{"compound": "Mo (110), bare", "system": "MoCl5 adsorbed on a full inhibitor layer of acetone (bound by acetone → C3H5O* + ½ H2; 4.6 per nm²), less one molecule per cell,, lateral cell area: 1.54 nm²", "method": "r2SCAN+rVV10", "remark": "the inhibitors move aside, over an unknown barrier", "shortest distance from the molecule's Cl to the surface's Mo [Å]": 2.44, "shortest distance from the molecule's Mo to the surface's Mo [Å]": 2.62, "height of the precursor's Mo above the undisturbed layer's top heavy atom [Å]": -1.2, "net Bader charge of the adsorbed molecule [e]": -1.80}